- MoSeTe [P63mc, hexagonal]: rev-vdW-DF2 mean electron effective mass 0.52 electron masses